DFT results

We ran r2SCAN on tetragonal P42/nmc Hf₀.₅Zr₀.₅O₂ with La substituting 12.5% of the cation sites and F substituting 6.25% of the anion sites (stress-free, one quasi-random Hf14Zr14La4O60F4 cell) (remark: the same calculation in r2SCAN+rVV10 missed its lab check; the tetragonal cell is distorted, and is tetragonal only on average) and found that its mean static permittivity (at fixed strain) is 31.0, its lowest principal static permittivity (at fixed strain) is 26.1, its middle principal static permittivity (at fixed strain) is 31.7 and its highest principal static permittivity (at fixed strain) is 35.2.